Formula & Space group & Functional & Calculated E_g^dir [eV] \\
\hline
Pb2OF5 & C2/m & HSE06@PBE & 2.541 \\